{"formula": "LaTh2FeSb6 (lanthanum thorium iron antimonide)", "sg": "C222", "xc": "DFT-r2SCAN", "ρ [g/cm3]": 8.11, "cohesion energy [eV per atom]": 4.40, "electronic density of states at the Fermi level N(EF) [per eV per atom]": 0.331}
{"formula": "NaGdF4 (sodium gadolinium tetrafluoride)", "sg": "P3", "xc": "DFT-PBE", "ρ [g/cm3]": 5.43, "decomposition energy (negative if stable) [meV/atom]": -35, "cohesion energy [eV per atom]": 5.20}
{"formula": "RbMn2AsTe", "sg": "I4mm", "xc": "DFT-r2SCAN", "largest altermagnetic splitting between spin-up and spin-down bands [eV]": 0.80, "mean altermagnetic spin-splitting energy ⟨ΔE⟩ [eV]": 0.318, "energy gain of the most stable altermagnetic configuration over the lowest non-altermagnetic one [meV per magnetic atom]": 2.1}
{"formula": "BaRu2Sb2 (barium ruthenium antimonide)", "sg": "I4/mmm", "xc": "DFT-r2SCAN", "ρ [g/cm3]": 7.86, "decomposition energy (negative if stable) [meV/atom]": 46, "cohesion energy [eV per atom]": 4.47, "electronic density of states at the Fermi level N(EF) [per eV per atom]": 0.32}